Computed values

distrontium silicide (Fm-3m) (on the lattice of Ca2Si) was studied in PBE, where its incompressibility equals 57 GPa.

Co2 Cu1 Fe2 Ni7 (P-4m2) was studied in vdW-DF-cx, where its volume equals 10.6 Å^3/atom.

Within PBE, aluminium (-2.4% biaxial strain in the (110) plane) is found to have a total DOS at the Fermi energy of 0.399 states/eV per atom, an avg. Fermi velocity vF of 14.72 10⁵ m/s, a strain-induced change in total energy of 5.374 meV per atom and a mean in-plane normal stress in the tension-positive convention of -2.684 GPa.

Within PBE+D3(BJ), rhombohedral SbI3 (R-3) (-0.5% biaxial strain in the (0001) plane) is found to have a strain-induced change in total energy of 0.205 meV per atom and a mean in-plane normal stress in the tension-positive convention of -0.161 GPa.

A sheet of Nb2 Se3 Te1 (+3% biaxial strain in its plane) was studied in LDA, where its density of electronic states g(E) within roughly 0.2 eV on either side of the Fermi level equals 0.862 states/eV per atom.

Within LDA, Cd2PI (P3m1) (+1% uniaxial strain along [11-20]) is found to have a frequency of the lowest Γ-point optical mode (negative values denote imaginary frequencies) of 27.56 cm^-1.

Within LDA (VWN), Cd1 Hg1 I4 (P-4m2) is found to have a calculated minimum direct band gap of 1.243 eV.

Within LDA, manganese monotelluride (P6_3/mmc) is found to have a net magnetization of 0.80 μB/atom.

InAs (P4/mmm) was studied in SCAN, where its density of electronic states g(E) within roughly 0.2 eV on either side of the Fermi level equals 0.476 states/eV per atom and its avg. Fermi velocity vF equals 11.33 10⁵ m/s.

Within PET-OMat-S (machine-learned potential), Ge1 Pd3 Sn1 Zn3 (Pm) (+3.6% biaxial strain in the (001) plane) is found to have a strain-induced change in total energy of 10.58 meV per atom and a mean in-plane normal stress in the tension-positive convention of 3.184 GPa.

Within PBE+D3, Ag2 Al1 Cu1 (P3m1) (-0.8% uniaxial strain along [11-20]) is found to have a density of electronic states g(E) within roughly 0.2 eV on either side of the Fermi level of 0.199 states/eV per atom.

C6 Si5 Ta1 (P3m1) (-0.8% biaxial strain in the (11-20) plane) was studied in GFN1-xTB (tight binding), where its volume equals 11.6 Å^3/atom.